Calculated properties

A two-dimensional crystal of S1 Se1 Sn2 was studied in PBEsol, where its ionization potential equals 4.31 eV.